| Compound | Space group | Theory | Result |
|---|---|---|---|
| CsO3 | P21/c | DFT-r2SCAN | ΔE to next VB (same spin) 0.00 eV |
| PbNi(SO4)2 | C2/m | r2SCAN+U | ΔE to next VB (same spin) 0.05 eV |
| Fr2AuCl4 | P4/mmm | r2SCAN+rVV10 | ΔE to next VB (same spin) 1.51 eV |
| α-CuNb2O6 | - | DFT-r2SCAN | ΔE to next VB (same spin) 0.00 eV |
| monoclinic SrUBr6 | C2/c, no. 15 | r2SCAN+rVV10 | ΔE to next VB (same spin) 0.00 eV; energy distance to the opposite-spin VBM 1.36 eV |
| monoclinic RbCeCoO4 | P21/m, no. 11 | r2SCAN+U | ΔE to next VB (same spin) 0.00 eV |
| monoclinic GeVTe6 | C2/m, no. 12 | r2SCAN+rVV10 | ΔE to next VB (same spin) 0.32 eV |
| monoclinic PbEuF7 | P21, no. 4 | DFT-r2SCAN | ΔE to next VB (same spin) 0.00 eV; energy distance to the opposite-spin VBM 1.11 eV |
| monoclinic Rb2RuBr4F2 | C2/m, no. 12 | r2SCAN+rVV10 | ΔE to next VB (same spin) 0.50 eV |
| tetragonal MgInCrO4 | P4122, no. 91 | r2SCAN+U | ΔE to next VB (same spin) 0.00 eV |
| Gd3ScO6 | Cmc21 | DFT-r2SCAN | ΔE to next VB (same spin) 0.00 eV |
| Co3S4 | Fd-3m | DFT-r2SCAN | ΔE to next VB (same spin) 0.00 eV |
| orthorhombic TlMnPuSe3 | Cmcm, no. 63 | r2SCAN+rVV10 | ΔE to next VB (same spin) 0.00 eV |
| orthorhombic GeVO4 | Cmmm, no. 65 | r2SCAN+U | ΔE to next VB (same spin) 0.84 eV |
| 4H-SrMnO3 | - | r2SCAN+U | ΔE to next VB (same spin) 0.17 eV |
| orthorhombic MnCO3 | Pnma, no. 62 | r2SCAN+U | ΔE to next VB (same spin) 0.08 eV |
| Bi3O2(AsO4)2 | P-1 | DFT-r2SCAN | ΔE to next VB (same spin) 0.00 eV |
| monoclinic TcH2Br6 | C2/c, no. 15 | r2SCAN+rVV10 | ΔE to next VB (same spin) 0.00 eV |
| monoclinic LiUIBr4 | C2/m, no. 12 | r2SCAN+U | ΔE to next VB (same spin) 0.00 eV |
| monoclinic SrBi4Fe4TiO15 | Cm, no. 8 | r2SCAN+U | ΔE to next VB (same spin) 0.12 eV |
| triclinic MgCo2(PO4)2F2 | P-1, no. 2 | r2SCAN+U | ΔE to next VB (same spin) 0.01 eV |
| trigonal CmH2Cl | P-3m1, no. 164 | r2SCAN+rVV10 | ΔE to next VB (same spin) 1.06 eV |
| monoclinic CsTi3Si2O(PO4)6 | C2/c, no. 15 | r2SCAN+U | ΔE to next VB (same spin) 0.00 eV; energy distance to the opposite-spin VBM 2.92 eV |
| LaCu3Cr4O12 | Im-3 | r2SCAN+U | ΔE to next VB (same spin) 0.00 eV |